DFT results

We ran r2SCAN+rVV10 + transition-state theory with a kT/h prefactor on intact Al–O bond near the amorphous ZrO2/amorphous Al2O3 interface (1.0 Å into the amorphous Al2O3 from interface 1, total charge 0, reaction: Al-O + H2 → Al-H + H-O) (remark: one path at one site in one model; not checked against measurements) and found that its log10 of the zero-point-corrected forward rate per second (at 125 °C) is 9.2, its log10 of the zero-point-corrected forward rate per second (at 400 °C) is 10.9, its log10 of the zero-point-corrected reverse rate per second (at 125 °C) is 10.0 and its log10 of the zero-point-corrected reverse rate per second (at 400 °C) is 11.4.
We ran TASK on r2SCAN geometries on InGaZnO4 (R3m) with Nb on 25% of the Zn sites (3.1×10²¹ cm⁻³) (crystal with Ga and Zn in separate layers, periodic array of neutral dopants, at the undoped r2SCAN lattice, no spin-orbit coupling) (remark: not checked against measurements) and found that its shift of the conduction band edge on doping (aligned at the host's cores) is -0.109 eV, its spectral weight kept by the conduction band edge is 96 %, its share of the conduction band edge on Nb is 1.3 % and its spin splitting of the conduction band edge (minority minus majority) is 0.137 eV.
We ran LC-ωPBE-D3(BJ)/SMD//B3LYP-D4 on water attack on cluster-modeled SiCN (Si(NH2)3-N(CH3)2) with Si-N bond rupture in aqueous solution (associative mechanism, in pure water, 3 extra water molecules treated explicitly) (remark: this method missed its lab check; the change with temperature is unreliable; ωB97M-V's Si-N barriers are far below those from measured etch rates) and found that its log10 of the Eyring rate per bond in s⁻¹ (80 °C, in pure water) is 4.0 and its log10 of the Eyring rate per bond in s⁻¹ (160 °C, in pure water) is 4.2.
When silicon-doped tetragonal-phase ZrO2 (P42/nmc), doping level 6.25% of cation sites (coherent with the (001) plane of the polar phase at +2% biaxial strain, in its own most stable orientation, one SQS supercell (Zr30Si2O64)) is calculated with PBEsol (remark: the same calculation in r2SCAN+rVV10 missed its lab check; the tetragonal cell is distorted, and is tetragonal only on average), the energy relative to the monoclinic film is 35.1 meV per formula unit.
When a suspended (110)-oriented film, 0.63 nm in thickness, of rhodium aluminide (#221) (3 atomic layers thick, top surface covered by an ordered nitrogen overlayer at 8 atoms nm⁻²) is calculated with r2SCAN (remark: this method missed its lab check on elements' work functions; magnetic here, unlike the bulk, perhaps spuriously; the adsorbed layer is unstable against desorbing as molecules), the work function (mean of the top and bottom faces) is 5.40 eV.
We ran HSE06 on r2SCAN geometries on a Zn atom (bonded to 5 O at 1.94 to 2.14 Å) in amorphous In-Zn-O with In:Zn = 2:1 (pristine, quenched model 1) (remark: such values missed their lab check; a learned potential made the glass; the sign means little, as η is near 1) and found that its quadrupole coupling C_Q of ⁶⁷Zn is -10.9 MHz.
When surface-bound SiHI3 on silicon-terminated CoSi2(111) is calculated with r2SCAN+rVV10//rev-vdW-DF2 (remark: the same calculation in rev-vdW-DF2 missed its lab check on binding energies), the harmonic free energy of adsorption at 10 Pa (200 °C) is 0.69 eV, the harmonic free energy of adsorption at 10 Pa (300 °C) is 0.96 eV and the harmonic free energy of adsorption at 10 Pa (400 °C) is 1.22 eV.
When the initial uptake of MoO2Cl2 after the inhibitor aniline (100 Pa; a layer with a one-molecule gap in each cell wherever it stays) on bare Mo(110) versus amorphous Ta2O5 with 4.7 OH per nm² (precursor at 10 Pa) is calculated with transition-state theory on rev-vdW-DF2//r2SCAN+rVV10 (no better than guessing on published processes) (remark: this method missed its lab check on sticking probabilities; first steps on ideal surfaces, not a film's selectivity; one patch of a glass that a learned potential made; the slab has a lower form; this approach missed its lab check on selectivity; uptake on Mo(110) may be too high; uptake on Ta2O5 may be too low), the log10 of the uptake rate on Mo(110) over that on Ta2O5 (250 °C) is 6.2, the log10 of the uptake rate on Mo(110) over that on Ta2O5 (400 °C) is 5.8 and the log10 of the uptake rate on Mo(110) over that on Ta2O5 (550 °C) is 5.6.
We ran B3LYP-D4/C-PCM on the intermediate in the aqueous cleavage of the Si-N bond of Si(OH)3-NHBH2 (a cluster model of SiBN) by HF (3 further explicit waters, etchant at 1 mol/L, associative path; at this point: adduct) and found that its Si-N distance (bond to the leaving group) is 1.770 Å, its Si-F distance (new bond) is 1.746 Å and its angle between the new bond and the bond to the leaving group is 89 degrees.
We ran PBE0-D3(BJ)//ωB97X-D3(BJ) on the gas-phase dissociative ionization e⁻ + GaFCl2 → GaCl2⁺ + F + 2 e⁻ (remark: not checked against measurements) and found that its thermochemical threshold energy at 0 K is 13.17 eV.
We ran r2SCAN+rVV10+SOC on Cr on Se's site in free-standing monolayer 2H-MoSe2 (remark: such values missed their lab check) and found that its transition level above valence band (+1/0) is 0.08 eV, its transition level below conduction band (+1/0) is 1.38 eV, its transition level relative to the vacuum level (+1/0) is -5.40 eV, its transition level above valence band (0/-1) is 0.95 eV, its transition level below conduction band (0/-1) is 0.51 eV and its transition level relative to the vacuum level (0/-1) is -4.53 eV.
We ran transition-state theory on r2SCAN+rVV10 on the reaction PhPO3H2 → C6H6O3P* + H* (by C-H scission; PhPO3H2 = phenylphosphonic acid) on clean (0001) facet of Ru (lateral cell area 1.01 nm², under 10 Pa of gas) (remark: this method missed its lab check on sticking probabilities; with estimated vibrations) and found that its log10 of the prefactor of the reaction from the adsorbed state in s⁻¹ (250 °C) is 12.6 and its log10 of the rate constant of the reaction from the adsorbed state in s⁻¹ (250 °C) is 6.1.
When a suspended (110)-oriented film, 1.2 nm in thickness, of cobalt monoaluminide (#221) (6 atomic layers thick, top surface covered by an ordered fluorine overlayer at 8.9 atoms nm⁻²) is calculated with r2SCAN on rescaled PBEsol geometries, the density of states at the Fermi level (per atom of the conductor) is 0.419 states/(eV atom).
We ran rev-vdW-DF2//r2SCAN+rVV10 on RuCp2 adsorbed on amorphous SiO2 with 4.1 F per nm² (coverage 0.69 per nm², intact) (remark: not checked against measurements; one small patch, and a learned potential made the glass; the surface is metastable, as it has a lower form) and found that its adsorption energy (negative if bound) is -0.51 eV.
We ran PBE0-D3(BJ) on gaseous MoO2Cl2(thf) (thf: tetrahydrofuran) and found that its dipole moment is 5.38 D, its HOMO energy is -8.67 eV, its calculated HOMO-LUMO gap is 5.77 eV, its zero-point energy is 338.4 kJ/mol, its standard entropy at 298 K is 472 J/(mol K) and its harmonic wavenumber of the strongest infrared band is 1020 cm-1.
We ran transition-state theory on rev-vdW-DF2//r2SCAN+rVV10 on bis(ethylcyclopentadienyl)ruthenium adsorbed on a full inhibitor layer of acetylacetone (enol) (bound by Hacac → C5H7O2* + ½ H2; 2.7 per nm²), less one molecule per cell, on clean (111) facet of Cu (A = 1.48 nm² per cell) (remark: not checked against measurements; the inhibitors move aside, over an unknown barrier; with estimated vibrations) and found that its Arrhenius activation energy of molecular desorption (250 °C) is 0.67 eV, its log10 of the rate constant of molecular desorption in s⁻¹ (150 °C) is 10.3, its log10 of the rate constant of molecular desorption in s⁻¹ (250 °C) is 11.8 and its log10 of the rate constant of molecular desorption in s⁻¹ (350 °C) is 12.8.
When MoO2Cl2 adsorbed on a full inhibitor layer of aniline (bound by aniline + OH* → C6H6N* + H2O; 4.3 per nm²) on amorphous InGaZnO4 with 6.9 OH per 100 Å² of surface (A = 1.16 nm² per cell) is calculated with transition-state theory on r2SCAN+rVV10 (remark: not checked against measurements; one patch of a glass that a learned potential made; the slab has a lower form; with estimated vibrations), the Arrhenius activation energy of molecular desorption (400 °C) is 0.48 eV, the log10 of the prefactor of molecular desorption in s⁻¹ (400 °C) is 16.4, the log10 of the rate constant of molecular desorption in s⁻¹ (250 °C) is 11.7 and the log10 of the rate constant of molecular desorption in s⁻¹ (400 °C) is 12.8.
We ran RPBE on cluster of 2 Pt atoms on Ag(111) (unreacted on the surface) (remark: the same calculation in r2SCAN+rVV10 missed its lab check) and found that its energy of the heaped or upright form less the flat-lying form is 1.54 eV.
We ran harmonic transition-state theory on r2SCAN+rVV10//rev-vdW-DF2 on the elementary step Al(CH3)3* → Al(CH3)2* + CH3* on Mo(110) at an Br precoverage of 5.3 nm⁻² (in-plane cell area 1.12 nm²) (remark: the same calculation in rev-vdW-DF2 missed its lab check on clean surfaces' barriers; the layer rearranges into a higher form than its reference, and a lower one may exist; an adsorbed state may be short-lived; may be too fast, as any rise to the separated fragments isn't counted) and found that its log10 of the forward rate constant in s⁻¹ (200 °C) is 10.4, its log10 of the forward rate constant in s⁻¹ (300 °C) is 10.8 and its log10 of the forward rate constant in s⁻¹ (400 °C) is 11.0.
We ran PBEsol ΔSCF on r2SCAN+rVV10 geometries on an S atom (in SH; bonded to H, and to Si of the surface) of reacted H2S (split into SH (on Si) and H (on Si)) on unpassivated silicon (100) in the p(2×2) tilted-dimer structure (surface coverage 0.85 nm⁻²) (remark: its lab check passed, but had no case like this; other products may be lower) and found that its core-level S 2p3/2 binding energy (from the vacuum level of the adsorbate-free surface, calibrated to one measured line) is 167.14 eV.
We ran scalar-relativistic r2SCAN on the helium–technetium neutral-atom pair in isolation (sign convention: + for a positive Tc end, state: lowest found) and found that its dipole moment (0.7 Å apart) is 1.13 D, its dipole moment (0.8 Å apart) is 1.12 D, its dipole moment (0.9 Å apart) is 1.07 D, its dipole moment (1 Å apart) is 1.00 D, its dipole moment (1.1 Å apart) is 0.91 D and its dipole moment (1.2 Å apart) is 0.81 D.
When a Hf atom (bonded to 3 N and 5 C, and to 2 O of the surface) of intact adsorbed HfCp(NMe2)3 on bare monoclinic ZrO2(-111) (coverage 0.75 per nm²) is calculated with r2SCAN on r2SCAN+rVV10 geometries, the Bader charge of Hf (ground state) is 2.42 e, the Bader charge of Hf (with the core hole, counting its charge) is 2.37 e and the adsorbate's gain of Bader electrons with the core hole (which overstates the charge transfer) is 0.29.
When a Ga atom (bonded to 4 O at 1.83 to 1.86 Å) in non-crystalline In–Ga–Zn oxide with [In]:[Ga]:[Zn] = 4:1:1 (pristine, quenched model 1) is calculated with HSE06 on r2SCAN geometries (remark: such values missed their lab check; a learned potential made the glass; the sign means little, as η is near 1), the quadrupole coupling C_Q of ⁷¹Ga is -8.5 MHz.
When Al(CH2CHCH2)Cl on the Al/Ir-terminated (110) surface of IrAl is calculated with RPBE//rev-vdW-DF2 (remark: the same calculation in rev-vdW-DF2 missed its lab check), the formation energy (against Al(s), CH4(g), HCl(g) and H2(g)) is 0.87 eV.
When one tantalum atom on an unsupported 1H-phase WS2 monolayer with one sulfur vacancy on the upper side (adsorption geometry, approach from the underside) is calculated with r2SCAN+rVV10 (remark: this method missed its lab check), the height above the sheet's mid-plane is -3.07 Å.
When a random distribution of Mo on the Si sublattice of moly disilicide (#139) (concentration 5% on the silicon sublattice, 3.2 per 100 sites overall, frozen ions, orientationally averaged) is calculated with PBEsol + Kubo-Greenwood (remark: not checked against measurements; the true value may be far higher, owing to localization; the host has few or slow carriers, so it may be off severalfold; run without spin, though such a defect may be magnetic), the residual resistivity is 384 μΩ cm and the residual resistivity per defect concentration is 120 μΩ cm per % of sites.
When an O atom (bonded to 2 In and 2 Zn; 2.88 Å from the defect) at an O vacancy (charge +2; the missing O was bonded to 2 In and 1 Zn; nearest metals In at 2.2 Å, Zn at 2.4 Å, In at 2.4 Å, In at 3.1 Å and Zn at 3.2 Å) in amorphous In-Ga-Zn oxide (In:Ga:Zn = 2:1:1) is calculated with HSE06 on r2SCAN geometries (remark: such values missed their lab check; a learned potential made the glass), the quadrupole coupling C_Q of ¹⁷O is -2.82 MHz.
When an In atom (neighbours O at 2.10, 2.12, 2.14, 2.17 and 2.23 Å; nearest metal Ga at 3.15 Å; 2.13 Å from the defect) at an O vacancy (charge +1; the missing O was bonded to 1 In and 2 Ga; nearest metals Ga at 1.7 Å, In at 2.1 Å, Ga at 2.3 Å, Ga at 3.2 Å and Ga at 3.7 Å) in non-crystalline In–Ga–Zn oxide with [In]:[Ga]:[Zn] = 2:3:1 is calculated with LAK on r2SCAN geometries (remark: a learned potential made the glass; this form is never the stable one in HSE06), the net s spin on the atom (in its PAW sphere) is 0.011 electrons, the net p spin on the atom (in its PAW sphere) is 0.014 electrons and the net d spin on the atom (in its PAW sphere) is 0.009 electrons.
When the V_P defect in cubic indium monophosphide (#216) (charge +3, atom: P with 4 In at 2.49 to 2.61 Å, 4.2 Å from the defect) is calculated with r2SCAN ΔSCF (remark: such values missed their lab check, which had only other elements; one k-point can split like atoms by about 0.3 eV), the core-level P 2p binding-energy shift (relative to the perfect crystal) is 0.81 eV, the initial-state part of the P 2p shift (relative to the perfect crystal) is 0.83 eV and the final-state (screening) part of the P 2p shift (relative to the perfect crystal) is -0.02 eV.
When CHCCCH2CHCO* on Rh(211) is calculated with rev-vdW-DF2, the shortest bond from adsorbate C to surface Rh is 2.00 Å, the shortest bond from adsorbate O to surface Rh is 2.29 Å, the longest C-C bond length within the adsorbate is 1.53 Å and the C-O bond length within the adsorbate is 1.24 Å.
When the first intermediate in the aqueous cleavage of the Si-H bond of Si-H at a corner of a ten-atom cage cut from silicon and capped with H, as on a (111) face (a cluster model of silicon) by F⁻ (3 further explicit waters, etchant at 1 mol/L, associative path; at this point: adduct) is calculated with B3LYP-D4/C-PCM, the Si-H distance (bond to the leaving group) is 1.492 Å, the Si-F distance (new bond) is 2.000 Å and the angle between the new bond and the bond to the leaving group is 84 degrees.
We ran transition-state theory on rev-vdW-DF2//r2SCAN+rVV10 on the reaction OH* + BuSH → SBu* + H2O (BuSH = butanethiol) on β-Si3N4(0001) slab carrying 6.0 OH and 6.0 NH surface groups per nm² (lateral cell area 1.50 nm², under 10 Pa of gas) (remark: this method missed its lab check on sticking probabilities; the slab has a lower form) and found that its log10 of the net rate per site in s⁻¹, ignoring competing reactions (150 °C) is -23.3, its log10 of the net rate per site in s⁻¹, ignoring competing reactions (250 °C) is -19.2, its log10 of the net rate per site in s⁻¹, ignoring competing reactions (350 °C) is -16.4 and its log10 of the net rate per site in s⁻¹, ignoring competing reactions (450 °C) is -14.3.